Calculated properties

spinel cadmium indium selenide, Ag_i center / r2SCAN+rVV10 / Ag binding energy (one added atom) -1.16 eV / effective volume of one added silver atom 12.0 Å³ / net cell magnetic moment change ΔM for one added Ag atom 0.00 Bohr magnetons